Computed values

Crystal  Space group  System  Functional  Result
Bi₂ZnMgCa  P3m1  -  a calculation of effective masses (r2SCAN on HSE06+D3's structure, without spin-orbit coupling)  lightest principal electron mass 0.06 m₀; electron effective mass in the heaviest direction 0.13 m₀; electron density-of-states effective mass 0.06 m₀; energy separation to the next conduction band at the CBM 1.35 eV; minimum energy separation to the next conduction band for states near the CBM 1.29 eV; avg. mh* 0.29 m₀
strontium tantalum oxynitride  Ima2  -  HSE06  cell volume per atom 13.0 Å3/atom
HfTeS  P3m1  -  HSE06  theoretical smallest valence-to-conduction band separation at the same k-point 1.24 eV
Cu₂HfSi₂  I4/mmm  spin-restricted  r²SCAN  formation energy from the elements -0.40 eV atom⁻¹